Calculated properties

rev-vdW-DF2 run on α-cristobalite SiO2(101) with 2.4 OSiMe3 and 2.4 OH per nm², band of the symmetric C-H stretch of CH3 bonded to Si (2 modes per cell) at the reacting site before the step O-H* + SiMe3(NMe2) → O-SiMe3* + HNMe2, 1.6 nm² cell (remark: one of several forms of this termination) finished: average interatomic distance in the bonds that stretch = 1.104 Å